With HSE06 ΔSCF on r2SCAN+rVV10 geometries, we obtain for a surface O atom (bonded to H and Si, and to Hf of the adsorbate; level with the adsorbate-free surface's top heavy atom) beside the adsorbed product of the step O-Hf(NEt2)3* → O-HfH(NEt2)2* + EtN=CHMe (earlier: Hf(NEt2)4 binds at O-H and loses NEt2 as HNEt2) on (101)-oriented α-cristobalite SiO₂ with a single-silanol surface concentration of 4.9 × 10¹⁴ cm⁻² (adsorbed at a surface density of 0.61 × 10¹⁴ per cm²) (remark: its lab check passed, but had no case like this; the product may have lower forms) an O 1s BE (vs. E_vac of the adsorbate-free surface, one-point calibration to experiment) of 538.86 eV and an O 1s binding energy shift relative to the substrate peak of 0.91 eV.